Simulation summary

crystal & space group & functional & incompressibility [GPa] \\
\hline
Ti4Mn2C5As & P63/mmc & PBEsol & 243 \\
Pd6FeNa & Fm-3m & r2SCAN & 148 \\